{"compound": "platinum (Pt)", "space_group": "No. 225", "system": "atomic H_ads on the (111) face, step-bound H* with 2 Pt of the edge row in its first shell, 1 H* per 8.3 Å of close-packed B step (triangular microfacet), unreconstructed vicinal (332), 12.8 Å terraces", "method": "DFT-PBEsol", "z − z(unrelaxed step edge) [Å]": 0.88, "lateral offset from the unrelaxed step edge toward the lower terrace [Å]": 0.15, "minimum H-Pt distance [Å]": 1.74}
{"compound": "polar orthorhombic hafnium oxide", "space_group": "No. 29", "system": "B interstitial migration, path: the lowest for long-range travel along one line, charge +3", "method": "DFT-PBEsol", "remark": "a rival form or path lies close; not checked against measurements", "migration volume ΔVm = ∂Em/∂P [Å^3]": -0.5, "rate of change of the diffusion barrier with equibiaxial tensile strain in the (001) plane [meV/%]": -8, "change in migration barrier per unit tensile strain, uniaxial stress along [100] [meV/%]": -6}
{"compound": "tungstenite (tungsten disulfide)", "space_group": "No. 194", "system": "Ga_W", "method": "G0W0 from r²SCAN + r²SCAN+rVV10 relaxation energies", "remark": "a lower state may be missing; a doubtful quasiparticle; not converged with the cell's size; not checked against measurements", "trap level Et − Ev (0/-1) [eV]": 0.56}
{"compound": "β-Si3N4", "space_group": "P63/m", "system": "interstitial Pt, net spin 1 μB at charge +1 and 0 μB at charge 0", "method": "DD-r²SCAN + one-dimensional multiphonon theory with HSE06 coupling", "remark": "the carrier changes its orbital on the way; one vibration describes it poorly; from an extrapolated curve; other routes probably dominate; depends on where the coupling is taken; such values missed their lab check badly, and real capture can be far faster", "hole-capture cross section of the 0 charge state at 300 K, direct multiphonon process [cm²]": 7.9e-22}